DFT results

SrCa₄InAl₅ [P6̄m2, #187] by r²SCAN => Sr 4d contribution to N(EF) in states per eV per Sr atom 0.54, Ca 3d contribution to N(EF) in states per eV per Ca atom 0.37, In 5s contribution to N(EF) in states per eV per In atom 0.016, In 5p contribution to N(EF) in states per eV per In atom 1.30, Al 3p contribution to N(EF) in states per eV per Al atom 0.30
K₂VI₄Br₂ [C2/m, #12] by r²SCAN+U+rVV10 => electron effective mass m* 2.70 m_0
NpTe₂Br₂ [C2/m, #12] by r²SCAN+rVV10 => computed Eg 0.19 eV
BaCaBi [I4/mmm] by r²SCAN+rVV10 => elastic shear modulus 21.4 GPa, modulus of elasticity 51.8 GPa, Poisson ratio 0.21, density 5.50 g/cm³, bulk modulus B 29.9 GPa, elastic anisotropy (universal index) 0.50
La2Rh12Si7 [P-6] by r²SCAN => electron occupation of the 3p subshell per silicon atom 2.6, band center ε_3p − EF of occupied Si states -4.08 eV
Mg₆AgZn₂ [P3̄m1, #164] by r²SCAN => Bader volume averaged over Mg sites 9.9 Å³, Bader volume averaged over Ag sites 33.8 Å³, Bader volume averaged over Zn sites 39.1 Å³
NaLi₂CuH₄ [I4̄2m, #121] by r²SCAN => electron effective mass m* 0.53 m_0
TiTa₃N₄ [Pm3̄m, #221] by r²SCAN => L* (CIELAB colour) 96, CIELAB a* -1, b* value 3, CIELAB chroma C* 3